DFT results

| formula | space group | theory | remark | ΔHf [eV/atom] |
|---|---|---|---|---|
| SrIn2PbCl6 | R3 | WC | doubtful: it includes the strain energy of another functional's geometry | -1.39 |
| ScAgFr2Br2Cl4 | I4/mmm | AM05 | - | -1.63 |
| LaYGeMoO8 | I-4 | vdW-DF-cx | - | -2.82 |
| TlHBr | Immm | PET-OMat-S (machine-learned potential) | - | -0.66 |
| Rb2HfI6 | R-3 | vdW-DF | - | -1.65 |
| Y6P3Te2S | C2/m | vdW-DF3-opt1 | - | -1.77 |
| CdSr2P2 | Cmc21 | PBEsol | - | -0.94 |
| Zn4AgHf | P4/mmm | PET-MAD-S 1.6 (machine-learned potential) | - | -0.12 |
| BiCsN | C2/m | r2SCAN+SOC | - | -0.34 |
| In3Ga2P2Bi3 | C2 | r2SCAN+D3(BJ)+SOC | - | -0.13 |
| B2 AlY | - | vdW-DF-C09 | - | -0.47 |
| Au4Ca4Bi3Sb | P-43m | vdW-DF-cx | - | -0.73 |
| Pt3Zr5 | P-4m2 | r2SCAN-L | - | -0.72 |
| Mo2Ta8TiHf | P-1 | PET-MAD-S 1.6 (machine-learned potential) | - | -0.05 |
| BaRh2GeAs | I4mm | vdW-DF2 | - | -0.75 |
| NiCuGe4 | R-3m | r²SCAN | - | 0.05 |